First-principles data

## AbC CbA-stacked bilayer PtSe$_{2}$ with antiparallel layer orientation, at 4 GPa vertical pressure, sites listed from the bottom up, capitals for anions
rev-vdW-DF2 results
remark: not checked against measurements; sensitive to the choice of valence shells
energy (enthalpy) measured from the AbC AcB registry: 384.51 meV per unit cell
distance from the top atomic plane of the lower layer to the bottom atomic plane of the upper layer: 3.297 Å

## antiparallel bilayer of PtS2 with its upper layer shifted 5/12 of the cell's long diagonal from AbC CbA stacking, under a vertical pressure of 4 GPa, sites lettered from the bottom, anions in capitals, AbC AcB is at 1/3
r²SCAN+rVV10 results
remark: not checked against measurements
energy (enthalpy) measured from the AbC AcB registry: 30.10 meV per unit cell
distance from the top atomic plane of the lower layer to the bottom atomic plane of the upper layer: 2.599 Å
electrostatic potential offset between vacuum plateaus (top minus bottom): 109.8 mV

## AbC CbA-stacked bilayer ZrSe$_{2}$ with antiparallel layer orientation, at 1 GPa vertical pressure, sites listed from the bottom up, capitals for anions
optB86b-vdW results
remark: not checked against measurements; sensitive to the choice of valence shells
energy (enthalpy) measured from the AbC AcB registry: 105.58 meV per unit cell
distance from the top atomic plane of the lower layer to the bottom atomic plane of the upper layer: 3.416 Å

## AbC CbA-stacked bilayer HfS$_{2}$ with antiparallel layer orientation, at 4 GPa vertical pressure, sites listed from the bottom up, capitals for anions
optB86b-vdW results
remark: not checked against measurements; sensitive to the choice of valence shells
energy (enthalpy) measured from the AbC AcB registry: 183.09 meV per unit cell
distance from the top atomic plane of the lower layer to the bottom atomic plane of the upper layer: 3.100 Å

## AbC CbA-stacked bilayer HfSe$_{2}$ with antiparallel layer orientation, at 4 GPa vertical pressure, sites listed from the bottom up, capitals for anions
HSE06-D3(BJ) on r²SCAN+rVV10 geometries results
remark: not checked against measurements; sensitive to the layer spacing, which this method didn't relax
energy (enthalpy) measured from the AbC AcB registry: 261.79 meV per unit cell

## an antiparallel bilayer of SnS2 in AbC CbA stacking, under a vertical pressure of 4 GPa, sites lettered from the bottom, anions in capitals
LDA results
remark: not checked against measurements
energy (enthalpy) measured from the AbC AcB registry: 307.99 meV per unit cell
distance from the top atomic plane of the lower layer to the bottom atomic plane of the upper layer: 3.201 Å

## an antiparallel bilayer of SnSe2 midway between AbC AcB and AbC BaC stacking, under a vertical pressure of 4 GPa, sites lettered from the bottom, anions in capitals
optB86b-vdW results
remark: not checked against measurements; sensitive to the choice of valence shells
energy (enthalpy) measured from the AbC AcB registry: 69.62 meV per unit cell
distance from the top atomic plane of the lower layer to the bottom atomic plane of the upper layer: 2.578 Å